## rhombohedral Ga4BAs4Sb (R3m, rhombohedral), neutral antimony-on-arsenic antisite (SbAs) (site 3 of 4), 40-atom host supercell, chemical potentials taken from the elemental phases
r2SCAN+D3(BJ) results
defect formation enthalpy ΔHf: 0.84 eV

## monoclinic HfIn2SiO7 (010) surface (Cm, monoclinic), 4.4 Å thick film
PBEsol results
calculated min. direct gap: 2.183 eV

## MnRh2Ga (Fm-3m), (110) surface, 4.2 Å film
PBEsol+SOC results
maximum atom-resolved spin moment: 3.794 μ_B
max. abs. orbital moment on a single atom: 0.015 μ_B

## rhombohedral Ag6TeO8 (R-3, rhombohedral), neutral silver self-interstitial (Ag_i), 30-atom host supercell, chemical potentials taken from the elemental phases
HSE06 results
remark: doubtful: it includes the strain energy of another functional's geometry
defect formation enthalpy ΔHf: 0.77 eV

## hexagonal PtLa2As2 (10-10) surface (P63/mmc, hexagonal), 3.8 Å thick film
PET-OMat-S (machine-learned potential) results
surface energy σ: 1.04 J/m2

## tetragonal Al3AgCo2 (P4/mmm, tetragonal), neutral aluminum-on-cobalt antisite (AlCo), 24-atom host supercell, chemical potentials taken from the elemental phases
LDA results
remark: doubtful: it includes the strain energy of another functional's geometry
defect formation enthalpy ΔHf: 1.83 eV

## tetragonal AlSb (P42/mnm, tetragonal), neutral helium interstitial defect (He_i), 32-atom cell, Al-rich growth conditions
r2SCAN+D4 results
defect formation enthalpy ΔHf: 0.37 eV

## ZnCuMg4, film, in (100) orientation,, t ≈ 13 Å, outermost Mg atoms replaced with In
PBEsol results
nearest-neighbor distance averaged over all atoms: 2.678 Å
vertical distance between the top and bottom atoms: 11.81 Å
distance from a substituted site to the nearest host atom in the film: 2.708 Å